Calculated properties

GGA-PBEsol gives the tetragonal TiRu4Ge3 (100) surface (I4/mmm) (film thickness 4.2 Å) an E_surf of 1.91 J m⁻².